First-principles data

Formula; System; Method; Remark; Core-level Ta 4f7/2 binding-energy shift (relative to the substrate's own line) [eV]
bare θ-TaN(0001), ending in Ta; "surface Ta atom (bonded to H and 3 N; level with the adsorbate-free surface's top heavy atom) beside reacted EtOH (split into C2H5O (on Ta) and H (on Ta)), areal coverage of 1.12 per square nanometer"; PBEsol ΔSCF on r²SCAN+rVV10 geometries; "its lab check passed, but had no case like this; the surface is metastable, as it has a lower form; other products may be lower"; -0.76